Computed values

Hf4ZrSnN8 [Amm2], +2.4% uniaxial strain along [010]
functional: HSE06
calculated direct band gap: 1.459 eV